Computed values

Compound  Theory  Remark  E_segr vs the same defect in bulk WSi₂ (<0 = bound) [eV]
diffusion of the pair of substitutional Zr and a vacancy on Si sites along the (211) twin boundary in C11b WSi2  DFT-r2SCAN  not checked against measurements; may be too low, as the bulk's cell is small  -3.28